{"compound": "NaNbO3", "space_group": "R3m, no. 160", "system": "(11-20)-plane biaxial strain: +3.6%", "method": "GW (G₀W₀@PBE)", "calculated Eg [eV]": 4.05, "measured": "unstrained NaNbO3 (Pbcm): band gap 3.4 eV (approximate typical value)"}
{"compound": "AlGa5Sb6", "space_group": "P3m1, no. 156", "method": "GGA-PBEsol", "volume per atom [Å³/atom]": 28.7}
{"compound": "FeLi2P2Se6", "space_group": "P312, no. 149", "method": "GGA-PBEsol", "E_f [eV atom⁻¹]": -0.42}
{"compound": "Si4GeCSn2", "space_group": "Pm", "method": "GGA-PBE", "E_f [eV atom⁻¹]": 0.30}